Simulation summary

a Ge dangling bond (backed by three O) with added H near the interface of GeO2 on Ge(110), 2.0 Å into the amorphous GeO2 from interface 2 by r²SCAN (remark: one site in one model; a lower structure may be missing; its rebonding leaves an atom further out short of a bond; not checked against measurements) -> H binding energy (positive if bound) relative to interstitial H 5.6 Å into amorphous GeO2, Fermi level at the CBM of Ge 1.58 eV